formula; space group; case; method; computed Eg^dir [eV]; experiment
hexagonal SrRbCO3F(11-20) surface; #187; film thickness 7.9 Å; HSE06 hybrid DFT; 4.973; -
rhombohedral GeBiSbTe4; #160; -; r²SCAN+rVV10; 0.351; GeBiSbTe4 (trigonal, R-3m): band gap = 0.2 eV